Q: What does r2SCAN+rVV10 give for C8H8N2O2 (space group P-1)?
A: The electron effective mass along an axis tilted 18 degrees from [011] is 3.3 m_e, the electron effective mass along an axis tilted 16 degrees from [1−10] is 8.3 m_e and the electron effective mass along an axis tilted 25 degrees from [110] is 35 m_e.

Task: estimate the r2SCAN+rVV10 result for C12H15N3S2 (space group Cc).
Answer: electron effective mass at 5° from the c axis 7.8 m_e, electron mass parallel to the b-axis 23 m_e and effective electron mass at 5° to the a* axis 34 m_e

Q: What does r2SCAN+rVV10 give for CsKNa2Te2 (space group P4mm)?
A: The conduction-band effective mass parallel to the ab plane is 0.27 m_e and the effective electron mass in the c direction is 0.26 m_e.

Task: estimate the r2SCAN result for CaO2Zn (space group Pna21).
Answer: electron effective mass me* along the a direction 0.36 m_e, electron mass parallel to the b-axis 0.40 m_e and effective electron mass in the c direction 0.40 m_e

Task: estimate the r2SCAN+rVV10 result for lithium hexachlorohafnate (Li2HfCl6) (space group P-31c).
Answer: conduction-band effective mass parallel to the ab plane 3.0 m_e and effective electron mass in the c direction 30 m_e

Q: What does r2SCAN give for K3RbSn2Zn2 (space group Pm)?
A: The electron mass parallel to the b-axis is 0.55 m_e, the electron effective mass along an axis tilted 10 degrees from [10−1] is 0.77 m_e and the electron effective mass along an axis tilted 12 degrees from [101] is 1.9 m_e.

Task: estimate the r2SCAN result for BaCuLaO4 (space group I4mm).
Answer: conduction-band effective mass parallel to the ab plane 3.1 m_e and effective electron mass in the c direction 3.0 m_e

Task: estimate the r2SCAN result for NdOsO4 (space group Pna21).
Answer: electron mass parallel to the b-axis 0.74 m_e, electron effective mass me* along the a direction 10 m_e and effective electron mass in the c direction 11 m_e

Q: What does r2SCAN+rVV10 give for CdCl5CsZn (space group C2/c)?
A: The effective electron mass in the c direction is 0.43 m_e, the electron mass parallel to the b-axis is 0.46 m_e and the electron effective mass perpendicular to the bc plane is 0.54 m_e.

Q: What does r2SCAN give for AsNa2S3 (space group C2/m)?
A: The electron mass parallel to the b-axis is 0.67 m_e, the electron effective mass along an axis tilted 13 degrees from [101] is 0.84 m_e and the electron effective mass along an axis tilted 6 degrees from [10−1] is 2.9 m_e.

Q: What does r2SCAN+rVV10 give for Bi2F12Mg (space group P-1)?
A: The electron effective mass at 3° from the normal to the ac plane is 0.94 m_e, the electron effective mass along an axis tilted 5 degrees from [10−1] is 0.99 m_e and the effective electron mass at 25° to the a direction is 1.1 m_e.

Q: What does r2SCAN+rVV10 give for Cs2NpSe3 (space group C2/m)?
A: The electron mass parallel to the b-axis is 9.6 m_e and the effective electron mass at 3° to the a direction is 24 m_e.

Task: estimate the r2SCAN+rVV10 result for CsRb2Ge2Br7 (space group C2/m).
Answer: electron effective mass me* along the a direction 0.17 m_e, electron mass parallel to the b-axis 0.19 m_e and me* (⊥ ab) 9.2 m_e

Task: estimate the r2SCAN+rVV10 result for CsYS4 (space group P4/nbm).
Answer: conduction-band effective mass parallel to the ab plane 0.44 m_e and effective electron mass in the c direction 3.2 m_e

Q: What does r2SCAN+rVV10 give for C3H2CuN7 (space group P21/c)?
A: The electron effective mass me* along the a direction is 3.3 m_e, the me* (⊥ ab) is 12 m_e and the electron mass parallel to the b-axis is 13 m_e.

Q: What does r2SCAN+U give for O3VZn (space group Cmcm)?
A: The effective electron mass in the c direction is 1.5 m_e, the electron effective mass me* along the a direction is 1.9 m_e and the electron mass parallel to the b-axis is 8.0 m_e.